SrRh4Bi12 (Im-3) by r²SCAN+rVV10 -> V/N 27.2 Å^3/atom
CsCaYBr6 (P-31c) by r²SCAN+rVV10 -> V/N 40.3 Å^3/atom
Ca3Ir2Zn (R-3c) by DFT (r2SCAN) -> V/N 24.1 Å^3/atom
AgTe2Se3 (Immm) by r²SCAN+rVV10 -> V/N 24.8 Å^3/atom
Rb3RhF7 (Cm) by DFT (r2SCAN) -> V/N 19.1 Å^3/atom
Ag6Au5 (C2/m) by DFT (r2SCAN) -> V/N 18.1 Å^3/atom
LiNb(PO4)2 (C2/m) by DFT (r2SCAN) -> V/N 16.8 Å^3/atom
Zr6RuBr15 (Im-3m) by r²SCAN+rVV10 -> V/N 28.3 Å^3/atom
Tl2Zr3S6 (C2/m) by DFT (r2SCAN) -> V/N 24.6 Å^3/atom
RaB2O4 (Pbcn) by DFT (r2SCAN) -> V/N 15.1 Å^3/atom
Fr2AsBr5 (I4mm) by r²SCAN+rVV10 -> V/N 39.7 Å^3/atom
NiCuSn2 (P21/m) by DFT (r2SCAN) -> V/N 17.0 Å^3/atom
YNp2O6 (P-3m1) by DFT (r2SCAN) -> V/N 12.9 Å^3/atom
Mg4ZrTa3N8 (R-3m) by DFT (r2SCAN) -> V/N 10.6 Å^3/atom
Zr2Cu2Sn (P4/mbm) by DFT (r2SCAN) -> V/N 18.1 Å^3/atom
V4Ru5Ga (P4/mmm) by DFT (r2SCAN) -> V/N 13.4 Å^3/atom
BaCaFeF7 (P2/c) by r²SCAN+U -> V/N 14.1 Å^3/atom
LiCe4S5 (I4/m) by DFT (r2SCAN) -> V/N 23.8 Å^3/atom
Rb3AgO3 (P-1) by DFT (r2SCAN) -> V/N 20.7 Å^3/atom
La4AlSi3 (Pmm2) by DFT (r2SCAN) -> V/N 26.9 Å^3/atom
RbCuTiSe2S (Cmcm) by DFT (r2SCAN) -> V/N 22.8 Å^3/atom
Ba2Pd6InGe (C2/m) by DFT (r2SCAN) -> V/N 22.9 Å^3/atom
Ca5FeO6 (C2/m) by r²SCAN+U -> V/N 13.2 Å^3/atom
RhSbS (Pmn21) by DFT (r2SCAN) -> V/N 19.3 Å^3/atom